DFT results

a-GaZnO (Ga:Zn = 1:2), Zn atom (bonded to 5 O at 1.94 to 2.31 Å), defect-free, quenched sample 3 | r2SCAN with semicore states (remark: such values missed their lab check; a learned potential made the glass; the sign means little, as η is near 1) | ⁶⁷Zn quadrupolar coupling constant C_Q: -20.4 MHz
amorphous Si3N4 with 4.3 NH2 and 4.3 NH per nm², etch step (*N)3Si(NH2) + HF(g) + HF(g) → (*N)3SiF + HF(g) + NH3(g) (HF replacing NH2, with a second HF as the proton's relay), at a site where one Si atom starts bonded to N at 1.73, N at 1.73, N at 1.79, N at 1.79 Å, 1.16 nm² cell | rev-vdW-DF2//r2SCAN+rVV10 (remark: not checked against measurements; its edge-sharing tetrahedra may be unusually reactive; one patch of a glass that a learned potential made; one site of one small amorphous model; the surface is metastable, as it has a lower form) | net reaction energy including product desorption, relative to the separated reactants: -1.02 eV | reaction energy before product desorption, relative to the separated reactants: -1.90 eV | energy to desorb both gaseous products: 0.88 eV